Simulation summary

- partially F-terminated AlN(0001) (three F to every four top Al atoms), surface Al atom (bonded to 3 N, and to Cl of the adsorbate; 1.7 Å below the adsorbate-free surface's top heavy atom) beside reacted SiMe3Cl (split into C3H9Si (on F) and Cl (on Al)), surface coverage 1.00 nm⁻²: HSE06 ΔSCF on r²SCAN+rVV10 geometries (remark: its lab check passed, but had no case like this; the slab has an unscreened polarization field; the slab's own field lowers the top's lines by roughly 0.55 eV against the substrate's; other products may be lower) core-level Al 2p3/2 binding-energy shift (relative to the substrate's own line) -0.10 eV
- pristine surface of amorphous Al₂O₃, surface Al atom (bonded to 5 O; 3.0 Å below the adsorbate-free surface's top heavy atom) beside reacted InMe3 (split into C2H6In (on O) and CH3 (on Al)), surface coverage 0.90 nm⁻²: r²SCAN ΔSCF on r²SCAN+rVV10 geometries (remark: its lab check passed, but had no case like this; one small patch, and a learned potential made the glass; other products may be lower) core-level Al 2p3/2 binding-energy shift (relative to the substrate's own line) 0.02 eV, initial-state part of the Al 2p3/2 shift (relative to the substrate's own line) 0.01 eV, final-state (screening) part of the Al 2p3/2 shift (relative to the substrate's own line) 0.01 eV